Relaxed structures from a DFT study of a Ga vacancy near the interface of pseudomorphic Al0.5Ga0.5N on GaN(0001)

They can include metastable forms and reference structures, such as a clean host or a free molecule. Learned potentials proposed many of the starting structures, and made any amorphous part.

A periodic cell (Al40Ga119N160, charge +1, net moment 2 μB), relaxed in r2SCAN:
319
Lattice="12.7344 0 0 0 11.0283 0 0 0 25.6158" pbc="T T T"
N 0.002 1.842 0.732
N 3.182 1.84 0.686
N 6.369 1.841 0.733
N 9.55 1.839 0.686
N 1.59 4.598 0.682
N 4.777 4.599 0.731
N 7.958 4.597 0.686
N 11.144 4.598 0.731
N 0 7.353 0.681
N 3.185 7.356 0.727
N 6.367 7.354 0.685
N 9.554 7.356 0.731
N 1.594 10.113 0.73
N 4.774 10.111 0.685
N 7.962 10.112 0.731
N 11.142 10.111 0.685
Ga 4.77 0.919 1.345
Ga 11.137 0.918 1.346
Ga 3.177 3.676 1.344
Ga 9.545 3.675 1.345
Ga 1.587 6.433 1.343
Ga 7.954 6.433 1.344
Ga 6.362 9.19 1.344
Ga 12.73 9.189 1.343
Ga 1.597 0.925 1.357
Ga 7.965 0.924 1.358
Ga 0.006 3.683 1.357
Ga 6.373 3.682 1.357
Ga 4.781 6.44 1.355
Ga 11.149 6.439 1.355
Ga 3.19 9.196 1.355
Ga 9.557 9.196 1.357
N 1.593 0.922 3.307
N 4.773 0.921 3.3
N 7.96 0.922 3.309
N 11.14 0.92 3.301
N 0.001 3.679 3.308
N 3.18 3.677 3.299
N 6.369 3.679 3.307
N 9.548 3.676 3.3
N 1.59 6.434 3.299
N 4.777 6.437 3.306
N 7.957 6.434 3.299
N 11.145 6.436 3.307
N 3.185 9.194 3.306
N 6.365 9.192 3.3
N 9.553 9.194 3.307
N 12.732 9.191 3.299
Ga -0.001 1.839 3.937
Ga 3.184 1.84 3.939
Ga 6.366 1.84 3.937
Ga 9.551 1.84 3.941
Ga 1.592 4.598 3.938
Ga 4.774 4.596 3.933
Ga 7.959 4.597 3.939
Ga 11.141 4.596 3.935
Ga 0.001 7.355 3.938
Ga 3.183 7.354 3.935
Ga 6.368 7.355 3.937
Ga 9.55 7.354 3.935
Ga 1.591 10.111 3.935
Ga 4.777 10.113 3.939
Ga 7.958 10.11 3.937
Ga 11.143 10.111 3.939
N 3.182 1.839 5.895
N 6.365 1.839 5.895
N 9.55 1.837 5.896
N 12.733 1.837 5.895
N 1.591 4.596 5.894
N 4.774 4.595 5.889
N 7.957 4.596 5.894
N 11.139 4.595 5.891
N -0.001 7.355 5.894
N 3.184 7.355 5.892
N 6.368 7.355 5.892
N 9.55 7.354 5.892
N 1.59 10.112 5.891
N 4.776 10.113 5.894
N 7.959 10.11 5.894
N 11.142 10.11 5.895
Ga 1.591 0.92 6.529
Ga 4.774 0.922 6.528
Ga 7.956 0.919 6.526
Ga 11.141 0.918 6.528
Ga 3.184 3.677 6.523
Ga 6.364 3.677 6.526
Ga 9.548 3.676 6.524
Ga 12.731 3.676 6.521
Ga 1.592 6.435 6.521
Ga 4.777 6.433 6.519
Ga 7.959 6.435 6.524
Ga 11.14 6.434 6.521
Ga 0 9.194 6.524
Ga 3.183 9.196 6.521
Ga 6.367 9.192 6.525
Ga 9.55 9.191 6.527
N 1.591 0.919 8.493
N 4.771 0.924 8.487
N 7.954 0.917 8.486
N 11.14 0.915 8.488
N 3.182 3.676 8.48
N 6.361 3.677 8.487
N 9.544 3.672 8.481
N 12.728 3.673 8.48
N 1.593 6.436 8.478
N 4.781 6.43 8.476
N 7.959 6.434 8.48
N 11.139 6.432 8.479
N 0 9.194 8.482
N 3.182 9.201 8.479
N 6.365 9.192 8.482
N 9.552 9.191 8.489
Ga 3.182 1.844 9.119
Ga 6.363 1.839 9.115
Ga 9.548 1.835 9.111
Ga 12.73 1.836 9.114
Ga 1.589 4.593 9.097
Ga 4.768 4.596 9.117
Ga 7.954 4.597 9.109
Ga 11.134 4.592 9.104
Ga 3.194 7.36 9.09
Ga 6.369 7.354 9.111
Ga 9.548 7.351 9.112
Ga 12.731 7.355 9.098
Ga 1.588 10.108 9.12
Ga 4.777 10.114 9.113
Ga 7.957 10.107 9.116
Ga 11.146 10.107 9.121
N 3.207 7.37 11.037
N 6.361 1.838 11.077
N 9.549 1.828 11.071
N 12.727 1.834 11.078
N 3.178 1.85 11.088
N 1.583 4.595 11.053
N 4.758 4.595 11.084
N 7.95 4.596 11.067
N 11.125 4.586 11.064
N 9.548 7.349 11.074
N 6.374 7.356 11.068
N 12.732 7.35 11.055
N 1.583 10.104 11.091
N 4.78 10.12 11.072
N 7.958 10.103 11.079
N 11.153 10.101 11.091
Ga 1.621 6.452 11.634
Ga 1.587 0.92 11.7
Ga 4.77 0.923 11.712
Ga 7.953 0.914 11.697
Ga 11.138 0.914 11.711
Ga 3.16 3.691 11.718
Ga 6.358 3.678 11.695
Ga 9.533 3.666 11.697
Ga 12.722 3.68 11.68
Ga 4.779 6.444 11.698
Ga 7.957 6.432 11.708
Ga 11.141 6.423 11.682
Ga 0.002 9.167 11.724
Ga 3.192 9.193 11.7
Ga 6.363 9.189 11.711
Ga 9.551 9.185 11.702
N 0.007 3.703 13.64
N 11.178 6.425 13.64
N 1.634 6.457 13.552
N 4.822 6.458 13.646
N 3.222 9.227 13.648
N 1.615 0.943 13.666
N 4.73 0.922 13.687
N 7.977 0.924 13.655
N 11.116 0.887 13.691
N 9.486 3.632 13.663
N 3.098 3.702 13.734
N 6.378 3.695 13.653
N 7.94 6.414 13.68
N 12.718 9.111 13.746
N 6.335 9.175 13.683
N 9.591 9.201 13.665
Al 9.536 1.818 14.246
Al 3.169 1.865 14.242
Ga 4.765 4.62 14.247
Al 7.943 4.592 14.246
Al 1.527 4.712 14.191
Al 0.073 7.238 14.197
Al 11.156 10.088 14.248
Ga 6.364 1.842 14.265
Ga 12.732 1.857 14.255
Ga 11.093 4.567 14.265
Ga 9.572 7.34 14.259
Ga 3.201 7.366 14.325
Al 6.375 7.353 14.261
Ga 1.609 10.105 14.252
Al 4.775 10.12 14.259
Ga 7.96 10.099 14.27
N 0.842 5.179 15.956
N 0.139 6.394 15.958
N 9.487 1.77 16.147
N 7.893 4.579 16.145
N 0.039 1.92 16.23
N 3.151 1.87 16.156
N 6.403 1.865 16.236
N 10.974 4.494 16.23
N 4.825 4.638 16.222
N 6.388 7.329 16.16
N 9.662 7.351 16.226
N 3.359 7.465 16.205
N 4.761 10.132 16.158
N 8.006 10.1 16.234
N 11.135 10.088 16.16
N 1.655 10.185 16.229
Ga 4.802 0.906 16.811
Al 7.95 0.885 16.8
Al 1.604 0.995 16.806
Ga 11.118 0.965 16.799
Ga 9.428 3.603 16.82
Al 6.391 3.685 16.8
Al 12.58 3.74 16.804
Al 11.122 6.269 16.803
Ga 7.981 6.426 16.797
Al 4.779 6.485 16.794
Al 3.219 9.181 16.796
Ga 6.363 9.174 16.794
Al 9.57 9.167 16.803
Ga 3.433 3.589 16.898
Ga 0.039 9.495 16.898
N 7.988 0.933 18.694
N 1.623 0.951 18.693
N 0.022 3.703 18.678
N 6.393 3.702 18.694
N 11.182 6.439 18.678
N 4.834 6.46 18.695
N 3.231 9.237 18.696
N 9.592 9.206 18.692
N 4.742 0.916 18.765
N 11.109 0.904 18.754
N 9.494 3.641 18.779
N 3.151 3.664 18.761
N 7.943 6.412 18.759
N 6.339 9.175 18.759
N 12.707 9.182 18.756
N 1.58 6.43 18.97
Ga 0.001 1.849 19.341
Ga 6.379 1.849 19.346
Al 9.532 1.828 19.348
Al 1.573 4.578 19.326
Al 7.948 4.596 19.348
Ga 3.227 7.381 19.306
Al 6.38 7.356 19.333
Ga 9.562 7.352 19.337
Al 12.708 7.353 19.322
Al 4.785 10.115 19.339
Ga 7.965 10.109 19.339
Al 3.179 1.821 19.358
Ga 4.807 4.636 19.364
Ga 11.127 4.589 19.352
Ga 1.639 10.125 19.362
Al 11.114 10.117 19.351
N 3.148 1.823 21.232
N 9.515 1.814 21.232
N 1.555 4.567 21.218
N 7.92 4.578 21.233
N 6.34 7.335 21.224
N 12.691 7.342 21.215
N 4.746 10.098 21.226
N 11.11 10.092 21.226
N 0.029 1.86 21.293
N 6.401 1.861 21.3
N 4.806 4.617 21.304
N 11.169 4.613 21.297
N 3.227 7.382 21.291
N 9.587 7.371 21.292
N 1.624 10.134 21.301
N 7.995 10.128 21.295
Al 1.594 0.93 21.88
Ga 4.772 0.917 21.879
Al 7.963 0.92 21.877
Ga 11.133 0.918 21.88
Al 0 3.681 21.876
Ga 3.175 3.677 21.881
Al 6.373 3.68 21.882
Ga 9.535 3.669 21.877
Ga 1.59 6.437 21.851
Al 4.786 6.447 21.873
Ga 7.952 6.432 21.876
Al 11.145 6.437 21.874
Al 3.197 9.198 21.874
Ga 6.362 9.187 21.873
Al 9.556 9.192 21.874
Ga 12.727 9.189 21.877
N 1.627 0.945 23.765
N 4.741 0.903 23.828
N 7.995 0.942 23.765
N 11.11 0.901 23.828
N 0.036 3.7 23.762
N 3.149 3.661 23.827
N 6.403 3.7 23.768
N 9.516 3.658 23.828
N 1.558 6.417 23.811
N 7.927 6.417 23.827
N 4.814 6.458 23.762
N 11.181 6.456 23.761
N 3.221 9.216 23.762
N 6.334 9.174 23.826
N 9.589 9.213 23.762
N 12.702 9.173 23.825
Ga 0.005 1.845 24.404
Al 3.181 1.84 24.41
Ga 6.373 1.844 24.404
Al 9.547 1.838 24.409
Al 1.588 4.599 24.404
Ga 4.782 4.604 24.402
Al 7.956 4.597 24.409
Ga 11.147 4.601 24.401
Al 0 7.351 24.403
Ga 3.189 7.358 24.395
Al 6.366 7.354 24.408
Ga 9.558 7.358 24.401
Ga 1.599 10.115 24.401
Al 4.774 10.111 24.408
Ga 7.966 10.114 24.401
Al 11.14 10.109 24.409

A periodic cell (Al40Ga119N160, charge +2, net moment 1 μB), relaxed in r2SCAN:
319
Lattice="12.7344 0 0 0 11.0283 0 0 0 25.6158" pbc="T T T"
N 3.171 1.846 0.68
N 6.356 1.843 0.729
N 9.539 1.841 0.69
N 12.727 1.846 0.73
N 1.579 4.601 0.681
N 4.763 4.602 0.721
N 7.945 4.597 0.687
N 11.135 4.599 0.73
N 3.172 7.356 0.722
N 6.349 7.354 0.677
N 9.541 7.356 0.731
N 12.724 7.354 0.682
N 1.584 10.114 0.725
N 4.759 10.112 0.676
N 7.948 10.113 0.73
N 11.132 10.112 0.687
Ga 4.757 0.919 1.339
Ga 11.129 0.92 1.346
Ga 3.167 3.679 1.343
Ga 9.536 3.677 1.345
Ga 1.576 6.434 1.345
Ga 7.94 6.435 1.34
Ga 6.348 9.19 1.338
Ga 12.72 9.19 1.343
Ga 1.588 0.927 1.353
Ga 7.953 0.925 1.355
Ga 6.359 3.684 1.353
Ga 12.731 3.684 1.359
Ga 4.768 6.44 1.353
Ga 11.138 6.44 1.356
Ga 3.178 9.196 1.352
Ga 9.546 9.197 1.354
N 1.59 0.922 3.309
N 4.768 0.919 3.298
N 7.958 0.921 3.307
N 11.14 0.92 3.304
N 0 3.679 3.312
N 3.177 3.677 3.302
N 6.364 3.68 3.307
N 9.548 3.677 3.303
N 1.587 6.432 3.303
N 4.772 6.435 3.308
N 7.954 6.434 3.298
N 11.143 6.435 3.311
N 3.182 9.19 3.306
N 6.362 9.19 3.296
N 9.55 9.193 3.307
N 12.73 9.188 3.301
Ga 3.182 1.841 3.939
Ga 6.364 1.838 3.929
Ga 9.55 1.839 3.937
Ga 12.731 1.84 3.939
Ga 1.59 4.597 3.944
Ga 4.77 4.595 3.936
Ga 7.958 4.598 3.934
Ga 11.141 4.595 3.939
Ga 0 7.353 3.941
Ga 3.179 7.352 3.937
Ga 6.366 7.354 3.933
Ga 9.547 7.353 3.932
Ga 1.588 10.11 3.931
Ga 4.774 10.11 3.933
Ga 7.956 10.109 3.932
Ga 11.141 10.11 3.937
N 0.004 1.84 5.905
N 3.188 1.84 5.903
N 6.373 1.835 5.889
N 9.557 1.835 5.897
N 1.596 4.593 5.909
N 4.777 4.591 5.9
N 7.966 4.594 5.894
N 11.151 4.592 5.904
N 0.008 7.349 5.904
N 3.185 7.349 5.901
N 6.374 7.351 5.891
N 9.557 7.351 5.893
N 1.595 10.108 5.891
N 4.781 10.107 5.891
N 7.966 10.106 5.892
N 11.148 10.107 5.896
Ga 1.596 0.914 6.521
Ga 4.784 0.916 6.516
Ga 7.965 0.915 6.52
Ga 11.146 0.914 6.524
Ga 0.007 3.676 6.538
Ga 3.186 3.676 6.533
Ga 6.375 3.672 6.515
Ga 9.556 3.672 6.522
Ga 1.597 6.429 6.535
Ga 4.784 6.433 6.516
Ga 7.967 6.432 6.521
Ga 11.146 6.432 6.523
Ga 0.005 9.19 6.522
Ga 3.188 9.192 6.519
Ga 6.374 9.189 6.518
Ga 9.557 9.187 6.525
N 1.601 0.907 8.488
N 4.791 0.914 8.476
N 7.973 0.913 8.485
N 11.153 0.908 8.488
N 0.017 3.675 8.525
N 3.189 3.675 8.515
N 6.384 3.669 8.478
N 9.565 3.668 8.485
N 1.605 6.423 8.515
N 4.794 6.432 8.478
N 7.977 6.43 8.483
N 11.153 6.43 8.488
N 0.012 9.186 8.485
N 3.194 9.192 8.483
N 6.383 9.187 8.478
N 9.566 9.184 8.492
Ga 0.008 1.818 9.106
Ga 3.199 1.817 9.094
Ga 6.382 1.831 9.105
Ga 9.563 1.83 9.11
Ga 1.606 4.594 9.142
Ga 4.803 4.597 9.092
Ga 7.975 4.592 9.103
Ga 11.142 4.598 9.111
Ga 9.564 7.348 9.12
Ga 0.004 7.355 9.106
Ga 3.21 7.357 9.098
Ga 6.389 7.352 9.104
Ga 1.6 10.097 9.119
Ga 4.794 10.104 9.103
Ga 7.972 10.103 9.112
Ga 11.157 10.099 9.12
N 0.009 1.808 11.078
N 3.206 1.804 11.059
N 6.386 1.83 11.071
N 9.574 1.828 11.076
N 4.816 4.595 11.057
N 7.984 4.593 11.066
N 11.141 4.601 11.086
N 6.398 7.348 11.064
N 9.579 7.34 11.092
N 0.01 7.357 11.071
N 3.223 7.363 11.059
N 1.598 10.092 11.09
N 4.805 10.103 11.063
N 7.98 10.098 11.077
N 11.169 10.092 11.091
N 1.615 4.593 11.228
Ga 3.28 3.623 11.635
Ga 1.61 0.9 11.699
Ga 4.807 0.898 11.702
Ga 7.978 0.907 11.695
Ga 11.147 0.892 11.717
Ga 12.684 3.63 11.65
Ga 6.405 3.667 11.686
Ga 9.553 3.662 11.705
Ga 4.809 6.437 11.692
Ga 7.981 6.427 11.707
Ga 11.171 6.438 11.729
Ga 1.623 6.523 11.667
Ga 0.014 9.175 11.746
Ga 3.215 9.199 11.703
Ga 6.389 9.18 11.707
Ga 9.568 9.181 11.708
N 6.427 3.686 13.645
Al 1.633 4.596 13.605
N 4.843 6.442 13.636
N 3.238 9.213 13.644
N 1.638 0.93 13.662
N 4.765 0.901 13.673
N 8.01 0.926 13.655
N 11.138 0.874 13.697
N 3.204 3.638 13.654
N 9.542 3.642 13.681
N 0.035 3.678 13.665
N 1.617 6.426 13.67
N 7.965 6.409 13.677
N 11.235 6.447 13.713
N 6.359 9.166 13.677
N 9.609 9.197 13.667
N 0.005 9.109 13.75
Al 3.204 1.825 14.233
Ga 4.817 4.607 14.231
Al 7.981 4.593 14.244
Ga 0.02 1.819 14.26
Ga 6.391 1.833 14.258
Al 9.568 1.817 14.254
Ga 11.144 4.589 14.262
Al 0.092 7.283 14.346
Al 6.397 7.348 14.255
Ga 9.58 7.347 14.277
Ga 3.243 7.36 14.343
Ga 1.626 10.092 14.278
Al 4.798 10.104 14.252
Ga 7.98 10.098 14.271
Al 11.174 10.073 14.277
N 3.15 1.841 16.141
N 7.941 4.583 16.143
N 6.393 7.327 16.15
N 4.775 10.133 16.146
N 9.532 1.796 16.156
N 0.036 1.872 16.229
N 6.417 1.87 16.225
N 4.846 4.625 16.198
N 11.124 4.601 16.227
N 9.619 7.364 16.238
N 3.376 7.469 16.2
N 11.157 10.037 16.177
N 1.639 10.147 16.237
N 8.011 10.119 16.232
N 0.104 7.181 16.393
Al 1.6 0.928 16.809
Ga 4.819 0.897 16.803
Al 7.967 0.905 16.797
Ga 11.12 0.86 16.81
Ga 9.488 3.64 16.809
Al 6.421 3.685 16.79
Ga 7.969 6.435 16.806
Al 4.784 6.484 16.766
Al 3.222 9.189 16.765
Ga 6.368 9.178 16.788
Al 9.565 9.18 16.811
Ga 3.487 3.538 16.883
Al 12.453 3.559 16.907
Al 11.104 6.393 16.859
Ga 0.065 9.18 16.864
N 0.997 6.212 17.078
N 1.314 6.422 18.473
N 7.975 0.945 18.688
N 1.607 0.954 18.691
N 3.114 3.686 18.723
N 6.377 3.707 18.68
N 12.715 3.68 18.701
N 11.098 6.449 18.725
N 4.785 6.456 18.667
N 3.197 9.247 18.669
N 6.315 9.182 18.749
N 9.565 9.215 18.7
N 4.723 0.926 18.753
N 11.09 0.907 18.76
N 9.489 3.656 18.761
N 7.895 6.417 18.761
N 12.675 9.207 18.791
Ga 3.167 7.391 19.198
Al 3.153 1.829 19.349
Al 9.519 1.836 19.346
Ga 6.363 1.852 19.343
Al 1.523 4.601 19.264
Ga 4.786 4.638 19.348
Al 7.927 4.602 19.345
Al 6.336 7.365 19.326
Al 12.611 7.4 19.334
Ga 1.59 10.126 19.349
Al 4.758 10.119 19.327
Ga 7.942 10.12 19.339
Ga 12.721 1.812 19.369
Ga 11.084 4.614 19.383
Ga 9.495 7.372 19.363
Al 11.102 10.122 19.354
N 1.526 4.604 21.148
N 3.123 1.836 21.219
N 9.495 1.823 21.228
N 7.898 4.581 21.226
N 6.301 7.34 21.212
N 12.67 7.337 21.202
N 3.159 7.366 21.19
N 4.716 10.099 21.211
N 11.081 10.099 21.234
N 0.011 1.865 21.302
N 6.377 1.865 21.292
N 4.78 4.619 21.281
N 11.145 4.618 21.309
N 9.55 7.38 21.308
N 1.6 10.142 21.293
N 7.966 10.135 21.293
Al 4.74 6.451 21.838
Al 3.162 9.193 21.84
Al 1.578 0.931 21.882
Ga 4.746 0.921 21.871
Al 7.941 0.927 21.877
Ga 11.108 0.922 21.888
Ga 3.143 3.691 21.857
Al 6.349 3.684 21.876
Ga 9.509 3.671 21.888
Al 12.72 3.693 21.864
Ga 1.555 6.443 21.852
Ga 7.915 6.435 21.879
Al 11.116 6.446 21.88
Ga 6.334 9.194 21.867
Al 9.528 9.203 21.883
Ga 12.703 9.198 21.872
N 0.025 3.708 23.75
N 4.781 6.465 23.732
N 3.201 9.207 23.735
N 1.612 0.946 23.763
N 4.721 0.906 23.819
N 7.977 0.948 23.764
N 11.093 0.908 23.832
N 3.124 3.668 23.805
N 6.381 3.705 23.76
N 9.498 3.662 23.832
N 1.538 6.419 23.8
N 7.901 6.419 23.826
N 11.16 6.462 23.762
N 6.313 9.177 23.818
N 9.568 9.219 23.768
N 12.683 9.175 23.82
Al 3.164 1.846 24.402
Ga 6.354 1.847 24.4
Al 9.53 1.841 24.414
Ga 12.726 1.851 24.401
Al 1.571 4.603 24.404
Ga 4.758 4.611 24.388
Al 7.935 4.6 24.41
Ga 11.133 4.605 24.399
Ga 3.168 7.361 24.392
Al 6.339 7.357 24.397
Ga 9.535 7.362 24.401
Al 12.714 7.356 24.404
Ga 1.584 10.114 24.393
Al 4.752 10.11 24.395
Ga 7.944 10.118 24.401
Al 11.123 10.113 24.41

A periodic cell (Al40Ga119N160, charge +3), relaxed in r2SCAN:
319
Lattice="12.7344 0 0 0 11.0283 0 0 0 25.6158" pbc="T T T"
N 3.172 1.847 0.682
N 6.358 1.845 0.733
N 9.54 1.842 0.689
N 12.728 1.848 0.729
N 1.581 4.604 0.68
N 4.765 4.604 0.724
N 7.947 4.599 0.689
N 11.137 4.602 0.727
N 3.174 7.358 0.728
N 6.351 7.356 0.684
N 9.543 7.357 0.733
N 12.726 7.356 0.683
N 1.586 10.116 0.727
N 4.761 10.113 0.683
N 7.949 10.115 0.737
N 11.133 10.114 0.688
Ga 4.759 0.921 1.347
Ga 11.13 0.922 1.349
Ga 3.168 3.681 1.348
Ga 9.537 3.679 1.348
Ga 7.942 6.436 1.349
Ga 6.35 9.192 1.35
Ga 12.721 9.192 1.349
Ga 1.589 0.929 1.357
Ga 7.955 0.928 1.363
Ga 6.362 3.685 1.36
Ga 12.732 3.686 1.36
Ga 1.577 6.436 1.351
Ga 4.77 6.441 1.361
Ga 11.14 6.441 1.36
Ga 3.179 9.198 1.361
Ga 9.548 9.198 1.361
N 1.591 0.921 3.309
N 4.77 0.918 3.302
N 7.958 0.922 3.312
N 11.139 0.92 3.303
N 0 3.68 3.31
N 3.178 3.678 3.303
N 6.365 3.68 3.31
N 9.547 3.677 3.303
N 1.588 6.434 3.306
N 4.773 6.436 3.312
N 7.953 6.435 3.304
N 11.143 6.436 3.31
N 3.182 9.191 3.312
N 6.361 9.19 3.306
N 9.55 9.193 3.311
N 12.731 9.19 3.304
Ga 3.182 1.839 3.938
Ga 6.364 1.839 3.935
Ga 9.55 1.84 3.94
Ga 12.731 1.839 3.936
Ga 1.59 4.597 3.942
Ga 4.772 4.596 3.938
Ga 7.958 4.597 3.939
Ga 11.14 4.596 3.936
Ga 3.18 7.353 3.941
Ga 6.366 7.353 3.942
Ga 9.548 7.353 3.937
Ga 12.733 7.354 3.943
Ga 1.589 10.11 3.938
Ga 4.773 10.11 3.942
Ga 7.957 10.11 3.937
Ga 11.141 10.111 3.94
N 0.003 1.835 5.897
N 3.187 1.835 5.897
N 6.371 1.835 5.896
N 9.556 1.836 5.899
N 1.595 4.594 5.903
N 4.779 4.594 5.901
N 7.965 4.593 5.899
N 11.146 4.593 5.896
N 0.005 7.349 5.904
N 3.187 7.35 5.906
N 6.372 7.348 5.904
N 9.556 7.35 5.897
N 1.596 10.106 5.902
N 4.778 10.105 5.904
N 7.964 10.105 5.899
N 11.147 10.106 5.9
Ga 1.594 0.917 6.522
Ga 4.78 0.918 6.519
Ga 7.965 0.916 6.521
Ga 11.146 0.915 6.524
Ga 0 3.672 6.522
Ga 3.188 3.672 6.518
Ga 6.374 3.672 6.519
Ga 9.557 3.673 6.524
Ga 1.596 6.431 6.527
Ga 4.78 6.43 6.526
Ga 7.968 6.43 6.523
Ga 11.146 6.429 6.522
Ga 0.003 9.188 6.523
Ga 3.186 9.188 6.528
Ga 6.374 9.188 6.521
Ga 9.556 9.186 6.526
N 1.599 0.912 8.491
N 4.786 0.914 8.485
N 7.971 0.912 8.488
N 11.152 0.908 8.489
N 0.004 3.669 8.489
N 3.194 3.666 8.483
N 6.381 3.668 8.486
N 9.564 3.67 8.489
N 1.603 6.427 8.503
N 4.786 6.428 8.505
N 7.976 6.427 8.49
N 11.153 6.426 8.49
N 0.008 9.183 8.491
N 3.191 9.183 8.508
N 6.38 9.185 8.488
N 9.564 9.18 8.496
Ga 0.004 1.83 9.108
Ga 3.194 1.829 9.101
Ga 6.38 1.829 9.103
Ga 9.564 1.832 9.106
Ga 1.601 4.577 9.094
Ga 4.787 4.577 9.096
Ga 7.975 4.588 9.105
Ga 11.151 4.591 9.116
Ga 0.004 7.348 9.102
Ga 3.194 7.344 9.11
Ga 6.391 7.349 9.097
Ga 9.567 7.343 9.118
Ga 1.591 10.106 9.107
Ga 4.794 10.108 9.096
Ga 7.974 10.103 9.107
Ga 11.154 10.102 9.114
N 0.006 1.826 11.078
N 3.199 1.826 11.07
N 6.384 1.823 11.075
N 9.571 1.829 11.074
N 1.606 4.57 11.064
N 4.793 4.569 11.072
N 7.981 4.587 11.074
N 11.156 4.595 11.092
N 0.012 7.345 11.079
N 3.2 7.339 11.138
N 6.404 7.347 11.074
N 9.58 7.338 11.098
N 1.59 10.102 11.092
N 4.801 10.106 11.073
N 7.977 10.096 11.079
N 11.167 10.093 11.09
Ga 1.57 6.389 11.647
Ga 4.838 6.399 11.632
Ga 3.2 9.223 11.639
Ga 1.6 0.924 11.688
Ga 4.792 0.918 11.696
Ga 7.981 0.908 11.686
Ga 11.154 0.905 11.705
Ga 0.007 3.661 11.694
Ga 3.196 3.658 11.695
Ga 6.398 3.658 11.681
Ga 9.568 3.663 11.704
Ga 7.992 6.417 11.703
Ga 11.169 6.425 11.724
Ga 0.008 9.168 11.722
Ga 6.391 9.184 11.697
Ga 9.569 9.181 11.698
N 0.045 3.687 13.649
N 6.426 3.681 13.648
N 1.635 0.932 13.657
N 4.76 0.888 13.677
N 8.011 0.921 13.65
N 11.129 0.877 13.684
N 3.177 3.644 13.669
N 9.543 3.647 13.683
N 1.592 6.381 13.683
N 4.848 6.428 13.663
N 7.964 6.406 13.688
N 11.244 6.454 13.726
N 0 9.125 13.74
N 3.228 9.206 13.675
N 6.355 9.161 13.681
N 9.604 9.193 13.664
Ga 3.206 7.327 13.82
Al 3.2 1.829 14.246
Ga 6.394 1.821 14.24
Al 9.569 1.823 14.246
Ga 4.798 4.552 14.232
Al 7.986 4.581 14.246
Al 6.412 7.351 14.234
Ga 1.592 10.122 14.245
Al 4.81 10.106 14.235
Ga 0.003 1.837 14.258
Al 1.613 4.557 14.289
Ga 11.164 4.577 14.272
Al 0.09 7.313 14.309
Ga 9.591 7.346 14.268
Ga 7.985 10.101 14.26
Al 11.159 10.09 14.256
N 9.521 1.802 16.149
N 1.552 4.467 16.132
N 6.374 7.334 16.141
N 4.767 10.087 16.142
N 3.169 1.805 16.152
N 6.425 1.829 16.21
N 12.732 1.851 16.223
N 4.837 4.557 16.202
N 7.939 4.569 16.153
N 11.171 4.607 16.237
N 9.642 7.364 16.238
N 8.001 10.106 16.229
N 11.126 10.057 16.162
N 1.597 10.173 16.22
N 0.175 7.213 16.409
Al 7.98 0.9 16.795
Ga 11.126 0.916 16.803
Al 1.569 1.003 16.786
Ga 4.801 0.97 16.798
Al 6.418 3.621 16.785
Ga 9.551 3.648 16.803
Al 0.004 3.68 16.775
Ga 3.147 3.691 16.774
Ga 8.036 6.41 16.8
Ga 6.386 9.188 16.815
Al 9.562 9.182 16.811
Al 5.136 6.215 16.878
Al 11.132 6.373 16.872
Ga 12.732 9.281 16.868
Al 3.184 9.6 16.895
N 1.366 6.787 17.032
N 1.36 6.603 18.388
N 4.777 6.463 18.646
N 4.731 0.91 18.748
N 7.979 0.943 18.685
N 1.612 0.957 18.677
N 3.137 3.679 18.735
N 6.383 3.703 18.674
N 12.73 3.71 18.672
N 7.887 6.418 18.747
N 11.096 6.449 18.728
N 3.201 9.241 18.675
N 9.565 9.216 18.698
N 11.088 0.916 18.757
N 9.494 3.66 18.756
N 6.319 9.181 18.757
N 12.666 9.224 18.779
Al 3.166 1.845 19.332
Ga 6.373 1.846 19.348
Al 9.523 1.845 19.344
Ga 12.712 1.85 19.342
Al 1.551 4.529 19.269
Al 7.936 4.594 19.341
Ga 3.188 7.394 19.261
Al 12.573 7.418 19.333
Ga 4.765 4.569 19.352
Ga 11.11 4.59 19.362
Al 6.359 7.378 19.352
Ga 9.497 7.373 19.37
Al 4.79 10.135 19.36
Ga 7.956 10.13 19.352
Al 11.086 10.145 19.361
Ga 1.554 10.159 19.38
N 1.532 4.621 21.14
N 3.128 1.837 21.21
N 9.495 1.827 21.225
N 7.902 4.585 21.22
N 6.302 7.342 21.216
N 12.676 7.344 21.189
N 3.171 7.374 21.198
N 4.719 10.1 21.222
N 11.083 10.103 21.234
N 0.017 1.874 21.285
N 6.379 1.867 21.291
N 4.788 4.626 21.279
N 11.148 4.621 21.298
N 9.55 7.383 21.306
N 1.603 10.145 21.297
N 7.967 10.137 21.297
Al 1.58 0.946 21.882
Ga 4.746 0.932 21.883
Al 7.947 0.932 21.885
Ga 11.113 0.932 21.887
Ga 3.149 3.691 21.859
Al 6.358 3.687 21.881
Ga 9.517 3.676 21.886
Al 12.718 3.699 21.86
Ga 1.551 6.446 21.86
Al 4.754 6.445 21.859
Ga 7.923 6.431 21.89
Al 11.117 6.442 21.877
Al 3.167 9.205 21.864
Ga 6.341 9.197 21.888
Al 9.531 9.206 21.892
Ga 12.698 9.202 21.885
N 0.029 3.712 23.743
N 4.785 6.468 23.739
N 3.203 9.21 23.743
N 1.614 0.95 23.76
N 4.723 0.908 23.822
N 7.979 0.949 23.766
N 11.096 0.912 23.828
N 3.127 3.671 23.802
N 6.384 3.707 23.761
N 9.501 3.666 23.828
N 1.541 6.425 23.798
N 7.904 6.421 23.828
N 11.164 6.466 23.756
N 6.316 9.178 23.825
N 9.57 9.222 23.77
N 12.685 9.178 23.821
Al 3.165 1.848 24.409
Ga 6.357 1.85 24.409
Al 9.533 1.845 24.417
Ga 12.728 1.855 24.404
Al 1.573 4.605 24.407
Ga 4.762 4.61 24.398
Al 7.939 4.601 24.417
Ga 11.136 4.608 24.401
Ga 3.171 7.363 24.406
Al 6.343 7.358 24.411
Ga 9.539 7.365 24.409
Al 12.715 7.359 24.411
Ga 1.584 10.12 24.403
Al 4.755 10.114 24.409
Ga 7.949 10.123 24.413
Al 11.124 10.118 24.416
